In the lab, InCl (P213) shows a formation enthalpy of -186 kJ/mol (cubic).
Q: What does BLYP give for alpha-InCl [P213] (remark: it relaxed far from the starting structure)?
A: The ΔH_f is -1.0 eV atom⁻¹.

In experiments on B4C (R-3m), the formation enthalpy is -17.1 kcal/mol (298 K).
Q: What does r2SCAN+D3 give for B₄C [Cm]?
A: The ΔH_f is -0.1 eV atom⁻¹.